DFT results

According to PET-OMat-S (machine-learned potential), Ta2Nb2ZrWN6 [P-6] has a volume per atom of 11.8 Å3/atom.